Relaxed structures from a DFT study of Pd on Ge's site at the 30° Shockley partial in Ge (Fd-3m)

They can include metastable forms and reference structures, such as a clean host or a free molecule. Learned potentials proposed many of the starting structures, and made any amorphous part.

The defect in the dipole's cell (Ge575Pd), relaxed in r2SCAN:
576
Lattice="21.4749 -19.7064 0.976 20.3655 19.7064 -0.8394 0 0 16.0607" pbc="T T T"
Ge 12.513 9.428 -0.334
Ge 28.774 10.242 -0.279
Ge 17.224 6.148 -0.16
Ge 26.496 6.956 -0.179
Ge 26.472 9.406 -0.195
Ge 14.851 10.242 -0.218
Ge 14.875 12.715 -0.199
Ge 17.278 3.688 -0.088
Ge 24.25 3.683 -0.065
Ge 24.189 6.137 -0.128
Ge 19.546 6.96 -0.13
Ge 19.524 9.419 -0.15
Ge 21.845 10.235 -0.145
Ge 21.851 12.694 -0.118
Ge 17.215 13.523 -0.13
Ge 24.167 13.512 -0.145
Ge 17.272 15.986 -0.055
Ge 24.203 15.969 -0.081
Ge 21.946 2.86 -0.042
Ge 19.615 16.809 -0.03
Ge 19.747 -0.416 0.095
Ge 15.198 0.405 0.078
Ge 22.047 0.405 0.078
Ge 19.89 -2.871 0.198
Ge 12.934 -0.431 0.155
Ge 12.97 -2.903 0.287
Ge 26.911 -2.849 0.286
Ge 29.33 -6.939 0.432
Ge 10.747 -6.306 0.458
Ge 31.66 -6.08 0.539
Ge 10.74 -3.899 0.457
Ge 31.675 -3.576 0.477
Ge 8.412 -7.031 0.583
Ge 6.141 -2.898 0.699
Ge 34.037 -2.793 0.809
Ge 6.201 -0.411 0.873
Ge 34.191 -0.289 1.032
Ge 3.945 0.427 0.97
Ge 41.275 -0.424 1.112
Ge 38.984 0.421 1.168
Ge 4.233 2.886 1.198
Ge 6.602 3.687 1.279
Ge 6.648 6.155 1.368
Ge 34.563 3.738 1.465
Ge 34.572 6.191 1.524
Ge 8.997 6.942 1.582
Ge 11.345 10.275 1.644
Ge 32.311 2.797 1.7
Ge 13.711 6.139 1.749
Ge 29.961 6.99 1.674
Ge 29.946 9.435 1.696
Ge 9.599 -0.656 1.792
Ge 11.435 2.81 1.754
Ge 13.755 3.671 1.835
Ge 27.668 6.141 1.815
Ge 16.039 6.963 1.83
Ge 16.027 9.429 1.804
Ge 25.314 10.224 1.821
Ge 25.313 12.674 1.842
Ge 18.459 2.863 1.944
Ge 25.425 2.866 1.943
Ge 27.725 3.686 1.881
Ge 20.713 6.137 1.888
Ge 23.027 6.953 1.878
Ge 23.002 9.408 1.859
Ge 18.357 10.24 1.853
Ge 18.371 12.703 1.88
Ge 20.699 13.519 1.898
Ge 25.556 0.409 2.045
Ge 20.772 3.68 1.952
Ge 20.749 15.978 1.97
Ge 23.073 16.805 1.951
Ge 16.288 -0.42 2.138
Ge 23.255 -0.418 2.074
Ge 11.748 0.382 2.134
Ge 18.587 0.408 2.099
Ge 18.766 -16.812 2.179
Ge 21.09 -15.984 2.163
Ge 21.142 -13.523 2.242
Ge 21.069 -3.691 2.215
Ge 16.422 -2.877 2.228
Ge 23.383 -2.873 2.224
Ge 30.281 -0.256 2.21
Ge 16.522 -12.704 2.295
Ge 23.47 -12.702 2.261
Ge 16.52 -10.248 2.326
Ge 23.489 -10.236 2.296
Ge 18.834 -9.426 2.29
Ge 25.821 -9.417 2.346
Ge 18.81 -6.969 2.279
Ge 25.816 -6.945 2.33
Ge 14.173 -6.17 2.345
Ge 21.125 -6.149 2.271
Ge 14.129 -3.714 2.292
Ge 28.126 -3.624 2.334
Ge 28.152 -6.111 2.414
Ge 9.581 -3.013 2.431
Ge 30.48 -2.755 2.44
Ge 30.492 -10.276 2.514
Ge 11.896 -9.468 2.451
Ge 11.882 -7.027 2.476
Ge 32.835 -6.943 2.578
Ge 7.255 -6.224 2.609
Pd 32.535 0.503 2.575
Ge 7.277 -3.783 2.651
Ge 35.176 -6.136 2.76
Ge 35.21 -3.657 2.829
Ge 7.577 0.373 2.797
Ge 37.579 -2.881 2.927
Ge 2.829 -0.428 2.971
Ge 0.545 0.418 3.027
Ge 37.752 -0.412 3.124
Ge 35.444 0.447 3.175
Ge 7.802 2.822 3.269
Ge 35.694 2.902 3.437
Ge 10.176 6.082 3.626
Ge 33.425 6.99 3.557
Ge 10.173 3.584 3.687
Ge 31.129 3.779 3.668
Ge 31.105 6.216 3.664
Ge 12.511 6.941 3.728
Ge 12.513 9.428 3.681
Ge 28.79 10.226 3.732
Ge 26.507 6.962 3.829
Ge 26.478 9.412 3.816
Ge 14.847 10.255 3.794
Ge 14.862 12.734 3.811
Ge 14.95 2.854 3.888
Ge 28.869 2.876 3.903
Ge 17.273 3.68 3.929
Ge 24.255 3.681 3.946
Ge 17.218 6.141 3.855
Ge 24.2 6.137 3.884
Ge 19.541 6.957 3.885
Ge 19.524 9.417 3.863
Ge 21.845 10.234 3.869
Ge 21.858 12.694 3.892
Ge 17.206 13.531 3.885
Ge 24.178 13.512 3.866
Ge 24.225 15.971 3.928
Ge 21.952 2.861 3.97
Ge 17.255 15.994 3.96
Ge 19.595 16.814 3.986
Ge 19.795 -0.415 4.097
Ge 26.617 -0.419 4.111
Ge 15.075 0.401 4.125
Ge 22.094 0.406 4.079
Ge 28.878 0.41 4.092
Ge 22.219 -16.816 4.163
Ge 17.634 -15.979 4.213
Ge 24.559 -15.987 4.189
Ge 17.594 -3.698 4.235
Ge 19.897 -2.871 4.211
Ge 12.768 -0.457 4.232
Ge 17.669 -13.525 4.286
Ge 24.62 -13.525 4.272
Ge 19.984 -12.702 4.259
Ge 26.959 -12.714 4.34
Ge 19.993 -10.245 4.294
Ge 15.364 -9.433 4.345
Ge 22.313 -9.427 4.299
Ge 15.344 -6.98 4.339
Ge 22.292 -6.97 4.288
Ge 17.649 -6.154 4.288
Ge 24.614 -6.155 4.32
Ge 24.561 -3.699 4.255
Ge 12.972 -2.906 4.308
Ge 26.875 -2.863 4.3
Ge 13.064 -10.279 4.424
Ge 26.986 -10.243 4.368
Ge 29.334 -6.944 4.449
Ge 29.324 -9.429 4.492
Ge 10.7 -6.179 4.481
Ge 10.684 -3.715 4.488
Ge 31.685 -3.6 4.503
Ge 8.408 -7.03 4.597
Ge 31.67 -6.093 4.553
Ge 6.185 -2.93 4.703
Ge 6.401 -0.462 4.818
Ge 34.059 -2.837 4.852
Ge 4.099 0.406 4.931
Ge 32.145 0.617 5.048
Ge 41.182 -0.417 5.134
Ge 34.337 -0.389 5.23
Ge 38.878 0.422 5.191
Ge 4.256 2.876 5.199
Ge 6.617 3.679 5.274
Ge 6.657 6.15 5.372
Ge 34.566 3.766 5.471
Ge 34.582 6.201 5.545
Ge 32.272 2.969 5.647
Ge 9.002 6.941 5.591
Ge 29.965 6.977 5.72
Ge 29.95 9.424 5.723
Ge 11.345 10.273 5.661
Ge 11.406 2.792 5.784
Ge 13.701 6.126 5.769
Ge 27.661 6.156 5.838
Ge 16.032 6.956 5.843
Ge 16.024 9.424 5.812
Ge 25.313 10.22 5.835
Ge 13.739 3.653 5.855
Ge 27.702 3.706 5.895
Ge 20.716 6.137 5.899
Ge 23.029 6.953 5.889
Ge 23.001 9.407 5.872
Ge 18.356 10.237 5.864
Ge 18.375 12.7 5.885
Ge 25.308 12.669 5.862
Ge 20.703 13.519 5.905
Ge 18.464 2.863 5.956
Ge 25.412 2.865 5.968
Ge 20.775 3.681 5.964
Ge 20.756 15.979 5.97
Ge 23.083 16.808 5.953
Ge 16.325 -0.422 6.104
Ge 23.215 -0.42 6.129
Ge 30.175 -0.389 6.059
Ge 18.615 0.409 6.082
Ge 25.501 0.411 6.116
Ge 18.745 -16.818 6.205
Ge 21.074 -15.989 6.185
Ge 21.065 -3.693 6.233
Ge 16.427 -2.879 6.234
Ge 23.377 -2.874 6.242
Ge 21.129 -13.529 6.26
Ge 16.523 -12.691 6.308
Ge 23.456 -12.706 6.279
Ge 16.524 -10.241 6.343
Ge 23.477 -10.245 6.312
Ge 18.835 -9.421 6.307
Ge 18.81 -6.967 6.299
Ge 25.799 -6.968 6.344
Ge 21.123 -6.149 6.289
Ge 14.135 -3.718 6.312
Ge 28.088 -3.677 6.346
Ge 11.579 0.355 6.258
Ge 11.897 -9.474 6.437
Ge 25.808 -9.431 6.364
Ge 11.886 -7.035 6.438
Ge 14.178 -6.173 6.352
Ge 28.128 -6.143 6.425
Ge 30.415 -2.821 6.43
Ge 30.493 -10.278 6.528
Ge 32.837 -6.947 6.599
Ge 7.249 -6.23 6.629
Ge 9.55 -3.003 6.579
Ge 7.256 -3.793 6.698
Ge 35.179 -6.146 6.796
Ge 35.219 -3.673 6.877
Ge 2.883 -0.422 6.914
Ge 7.397 0.411 6.918
Ge 37.581 -2.88 6.958
Ge 0.59 0.418 6.976
Ge 37.728 -0.41 7.212
Ge 9.533 -0.651 7.253
Ge 35.425 0.453 7.315
Ge 7.767 2.845 7.301
Ge 35.652 2.916 7.461
Ge 10.167 6.086 7.644
Ge 33.427 7.011 7.576
Ge 10.155 3.591 7.707
Ge 31.145 3.715 7.714
Ge 31.131 6.169 7.71
Ge 12.506 6.94 7.745
Ge 12.514 9.424 7.695
Ge 28.778 10.235 7.741
Ge 26.473 9.41 7.834
Ge 14.853 10.24 7.808
Ge 14.88 12.711 7.825
Ge 14.966 2.854 7.9
Ge 28.861 2.895 7.902
Ge 17.28 3.689 7.941
Ge 17.224 6.148 7.868
Ge 24.189 6.138 7.902
Ge 19.547 6.96 7.899
Ge 26.495 6.962 7.85
Ge 19.525 9.419 7.877
Ge 21.846 10.234 7.883
Ge 21.851 12.693 7.907
Ge 17.22 13.519 7.896
Ge 24.168 13.511 7.882
Ge 24.204 15.969 7.944
Ge 29.014 0.445 8.046
Ge 21.942 2.86 7.989
Ge 24.245 3.685 7.965
Ge 17.281 15.98 7.967
Ge 19.621 16.809 7.996
Ge 19.744 -0.417 8.129
Ge 26.725 -0.413 8.109
Ge 15.203 0.405 8.109
Ge 22.041 0.405 8.115
Ge 22.233 -16.819 8.168
Ge 17.61 -15.982 8.235
Ge 24.572 -15.992 8.191
Ge 19.89 -2.872 8.228
Ge 12.938 -0.431 8.186
Ge 17.659 -13.525 8.304
Ge 24.624 -13.53 8.278
Ge 19.978 -12.705 8.277
Ge 26.965 -12.725 8.35
Ge 19.992 -10.246 8.309
Ge 22.312 -9.427 8.316
Ge 22.295 -6.968 8.304
Ge 24.617 -6.152 8.335
Ge 17.64 -6.15 8.305
Ge 17.587 -3.694 8.253
Ge 24.562 -3.692 8.271
Ge 12.971 -2.903 8.316
Ge 26.882 -2.867 8.316
Ge 26.986 -10.253 8.381
Ge 13.05 -10.25 8.445
Ge 15.36 -9.43 8.362
Ge 15.334 -6.98 8.358
Ge 29.323 -9.435 8.507
Ge 29.325 -6.951 8.463
Ge 10.749 -6.308 8.486
Ge 10.742 -3.9 8.486
Ge 31.661 -3.598 8.512
Ge 8.414 -7.036 8.606
Ge 31.661 -6.093 8.566
Ge 6.142 -2.9 8.725
Ge 34.036 -2.828 8.887
Ge 6.203 -0.413 8.893
Ge 3.946 0.427 8.986
Ge 41.297 -0.425 9.121
Ge 39.015 0.417 9.169
Ge 4.235 2.885 9.224
Ge 34.25 -0.377 9.337
Ge 6.604 3.686 9.308
Ge 6.648 6.154 9.398
Ge 34.562 3.77 9.514
Ge 34.583 6.207 9.562
Ge 8.997 6.94 9.611
Ge 29.953 7.016 9.712
Ge 29.943 9.451 9.73
Ge 11.346 10.27 9.674
Ge 9.597 -0.656 9.82
Ge 11.435 2.81 9.784
Ge 32.259 2.999 9.756
Ge 13.712 6.138 9.78
Ge 27.664 6.156 9.849
Ge 16.029 9.426 9.832
Ge 13.755 3.671 9.866
Ge 27.708 3.703 9.915
Ge 20.714 6.139 9.919
Ge 16.04 6.961 9.859
Ge 23.028 6.955 9.91
Ge 23.003 9.409 9.89
Ge 18.359 10.237 9.882
Ge 25.315 10.226 9.851
Ge 18.376 12.698 9.906
Ge 25.313 12.676 9.872
Ge 20.703 13.517 9.926
Ge 18.46 2.864 9.976
Ge 25.416 2.867 9.977
Ge 20.773 3.682 9.985
Ge 20.756 15.975 9.994
Ge 23.079 16.804 9.978
Ge 23.243 -0.417 10.119
Ge 30.084 -0.392 10.108
Ge 18.591 0.41 10.136
Ge 25.536 0.412 10.095
Ge 18.767 -16.817 10.207
Ge 21.089 -15.985 10.191
Ge 21.068 -3.69 10.247
Ge 16.291 -0.419 10.173
Ge 11.746 0.381 10.164
Ge 21.139 -13.527 10.271
Ge 16.525 -12.687 10.329
Ge 23.465 -12.709 10.29
Ge 23.48 -10.247 10.326
Ge 18.836 -9.419 10.32
Ge 18.813 -6.965 10.31
Ge 21.125 -6.147 10.302
Ge 14.13 -3.711 10.323
Ge 16.423 -2.875 10.259
Ge 23.379 -2.872 10.257
Ge 16.525 -10.237 10.358
Ge 25.809 -9.433 10.376
Ge 25.798 -6.969 10.359
Ge 14.174 -6.166 10.375
Ge 28.126 -6.146 10.443
Ge 28.083 -3.681 10.365
Ge 30.403 -2.822 10.448
Ge 32.243 0.641 10.389
Ge 30.492 -10.279 10.544
Ge 11.896 -9.461 10.484
Ge 11.883 -7.023 10.508
Ge 9.581 -3.014 10.46
Ge 32.842 -6.95 10.606
Ge 7.258 -6.229 10.637
Ge 7.277 -3.787 10.679
Ge 35.192 -6.163 10.798
Ge 7.571 0.372 10.825
Ge 35.242 -3.698 10.868
Ge 37.611 -2.894 10.958
Ge 2.846 -0.429 10.991
Ge 0.57 0.417 11.04
Ge 37.903 -0.435 11.167
Ge 35.647 0.404 11.239
Ge 7.801 2.821 11.299
Ge 35.706 2.887 11.459
Ge 33.432 7.012 11.591
Ge 10.172 3.583 11.717
Ge 31.106 3.882 11.731
Ge 10.175 6.082 11.656
Ge 31.096 6.288 11.725
Ge 12.514 9.427 11.713
Ge 12.51 6.941 11.76
Ge 14.852 10.242 11.828
Ge 28.79 10.23 11.771
Ge 14.874 12.715 11.846
Ge 14.95 2.855 11.919
Ge 28.875 2.893 11.918
Ge 17.217 6.142 11.886
Ge 24.2 6.139 11.918
Ge 19.541 6.958 11.916
Ge 26.505 6.968 11.865
Ge 19.524 9.418 11.895
Ge 26.478 9.418 11.85
Ge 21.846 10.235 11.9
Ge 21.859 12.694 11.924
Ge 17.216 13.517 11.916
Ge 24.179 13.512 11.898
Ge 21.953 2.863 12.005
Ge 17.272 3.681 11.96
Ge 24.257 3.684 11.983
Ge 17.274 15.977 11.989
Ge 24.225 15.972 11.959
Ge 19.612 16.807 12.016
Ge 19.801 -0.411 12.138
Ge 26.654 -0.41 12.146
Ge 22.102 0.41 12.127
Ge 28.921 0.425 12.096
Ge 22.228 -16.817 12.187
Ge 17.641 -15.978 12.24
Ge 24.565 -15.987 12.217
Ge 19.899 -2.867 12.244
Ge 15.073 0.402 12.157
Ge 17.674 -13.521 12.314
Ge 24.622 -13.525 12.301
Ge 19.989 -12.7 12.289
Ge 19.995 -10.242 12.324
Ge 22.315 -9.424 12.33
Ge 22.294 -6.966 12.319
Ge 17.653 -6.148 12.319
Ge 17.597 -3.694 12.267
Ge 24.564 -3.693 12.288
Ge 12.971 -2.905 12.339
Ge 26.879 -2.861 12.334
Ge 12.765 -0.457 12.263
Ge 26.961 -12.714 12.37
Ge 26.987 -10.243 12.398
Ge 15.369 -9.421 12.376
Ge 15.347 -6.971 12.371
Ge 24.616 -6.152 12.35
Ge 13.07 -10.264 12.458
Ge 29.326 -9.429 12.522
Ge 29.336 -6.945 12.476
Ge 10.699 -6.176 12.512
Ge 10.683 -3.713 12.52
Ge 31.689 -3.594 12.516
Ge 8.407 -7.027 12.633
Ge 31.674 -6.088 12.573
Ge 6.186 -2.932 12.733
Ge 34.088 -2.854 12.872
Ge 6.398 -0.463 12.851
Ge 4.095 0.405 12.966
Ge 32.337 0.632 12.959
Ge 34.488 -0.422 13.219
Ge 41.261 -0.428 13.167
Ge 38.989 0.419 13.218
Ge 4.256 2.876 13.23
Ge 6.617 3.678 13.305
Ge 6.658 6.151 13.403
Ge 34.597 3.775 13.492
Ge 32.305 2.985 13.632
Ge 34.598 6.212 13.568
Ge 9.003 6.942 13.622
Ge 11.345 10.279 13.692
Ge 11.404 2.792 13.815
Ge 13.701 6.126 13.8
Ge 29.963 6.994 13.781
Ge 16.025 9.421 13.848
Ge 29.949 9.438 13.774
Ge 13.737 3.654 13.886
Ge 27.715 3.705 13.922
Ge 20.715 6.139 13.931
Ge 27.664 6.156 13.869
Ge 16.033 6.954 13.876
Ge 23.027 6.954 13.922
Ge 23 9.408 13.905
Ge 18.357 10.235 13.899
Ge 25.312 10.221 13.869
Ge 18.376 12.698 13.923
Ge 25.307 12.671 13.896
Ge 20.704 13.517 13.94
Ge 30.304 -0.348 14.021
Ge 18.463 2.865 13.988
Ge 25.424 2.867 14.001
Ge 20.775 3.683 13.997
Ge 20.758 15.977 14.008
Ge 23.085 16.808 13.988
Ge 16.323 -0.421 14.135
Ge 18.611 0.41 14.114
Ge 18.77 -16.814 14.225
Ge 21.09 -15.982 14.211
Ge 23.255 -0.413 14.171
Ge 25.559 0.415 14.165
Ge 21.139 -13.523 14.289
Ge 16.536 -12.681 14.336
Ge 23.464 -12.699 14.309
Ge 23.484 -10.237 14.342
Ge 18.841 -9.415 14.337
Ge 18.815 -6.961 14.33
Ge 21.129 -6.142 14.321
Ge 14.134 -3.716 14.343
Ge 21.072 -3.686 14.265
Ge 16.426 -2.878 14.265
Ge 23.386 -2.868 14.276
Ge 11.574 0.355 14.288
Ge 16.53 -10.232 14.372
Ge 25.815 -9.421 14.393
Ge 25.81 -6.955 14.373
Ge 14.178 -6.17 14.383
Ge 28.113 -3.654 14.373
Ge 30.447 -2.793 14.447
Ge 11.897 -9.468 14.47
Ge 11.886 -7.03 14.471
Ge 28.142 -6.127 14.452
Ge 30.494 -10.275 14.559
Ge 32.836 -6.937 14.628
Ge 9.548 -3.002 14.611
Ge 7.247 -6.228 14.663
Ge 7.254 -3.79 14.732
Ge 35.184 -6.158 14.824
Ge 35.232 -3.687 14.896
Ge 37.598 -2.891 14.978
Ge 2.89 -0.423 14.962
Ge 0.6 0.416 15.033
Ge 7.392 0.41 14.952
Ge 37.835 -0.428 15.206
Ge 9.529 -0.65 15.286
Ge 35.57 0.451 15.257
Ge 7.765 2.845 15.333
Ge 35.691 2.917 15.473
Ge 33.435 7.006 15.599
Ge 10.154 3.591 15.739
Ge 31.2 3.648 15.749
Ge 10.167 6.087 15.675
Ge 31.155 6.133 15.744
Ge 12.505 6.942 15.775
Ge 14.964 2.854 15.93
Ge 28.891 2.89 15.921
Ge 29.186 0.459 16.104
Ge 22.236 -16.817 16.2
Ge 24.575 -15.99 16.224
Ge 26.839 -0.395 16.155
Ge 17.638 -15.973 16.254
Ge 17.672 -13.518 16.329
Ge 24.627 -13.527 16.31
Ge 19.989 -12.697 16.306
Ge 20 -10.239 16.34
Ge 22.321 -9.418 16.347
Ge 22.306 -6.958 16.334
Ge 17.64 -6.15 16.336
Ge 17.587 -3.694 16.283
Ge 24.582 -3.677 16.301
Ge 26.968 -12.721 16.381
Ge 26.989 -10.246 16.412
Ge 15.362 -9.432 16.391
Ge 15.334 -6.98 16.388
Ge 24.632 -6.138 16.365
Ge 13.052 -10.25 16.473
Ge 29.325 -9.427 16.538
